DFT results

Cu2SiS3, (010)-oriented film, about 11 Å thick (on the ordered crystal's own axes), with Te for the outermost S / TASK / WF 3.4 eV